DFT results

ωB97M-V//r²SCAN+rVV10 gives the etch reaction CuCl(s) + Htfac(g) → Cu(tfac)(g) + HCl(g) (tfac = trifluoroacetylacetonate) of CuCl(s) (F-43m) (remark: only r2SCAN+rVV10 has a lab check's verdict) a ΔE$_{rxn}$ per atom removed (overall reaction) of 2.51 eV.
rev-vdW-DF2//r²SCAN+rVV10 gives the etch reaction InF3(s) + CF3COOH(g) → InF2(CF3COO)(g) + HF(g) of bulk InF3 (R-3c) (remark: only r2SCAN+rVV10 has a lab check's verdict) a ΔE$_{rxn}$ per atom removed (overall reaction) of 2.47 eV.
ωB97M-V//r²SCAN+rVV10 gives the reaction Ga* + 3 F* + Si(CH3)3(OCH3)(g) → Ga vacancy + GaF2(OCH3)(g) + SiF(CH3)3(g) at a top Ga atom (originally bonded to 6 F) on GaF3(01-12) at its sixfold site (2.01 nm² cell) (remark: r2SCAN+rVV10 missed its lab check on which materials etch) a ΔE$_{rxn}$ per atom removed (overall reaction) of 4.08 eV.
r²SCAN+rVV10 gives the etch reaction PbF2(s) + 2 H(Me2amd)(g) → Pb(Me2amd)2(g) + 2 HF(g) (Me2amd = N,N'-dimethylacetamidinate) of PbF$_2$(s) (Fm-3m) a ΔE$_{rxn}$ per atom removed (overall reaction) of 3.05 eV.